We ran MACE-MPA-0 (machine-learned potential) on Cr2CaB6 (Immm) and found that its GH is 151.2 GPa, its modulus of elasticity (Hill average) is 372.5 GPa, its Poisson's ratio (Hill) is 0.231, its aggregate compressional wave velocity VP is 10.14 km s⁻¹, its transverse wave speed cT in a polycrystalline solid is 5.995 km s⁻¹ and its Debye temperature from elastic constants is 945.0 K.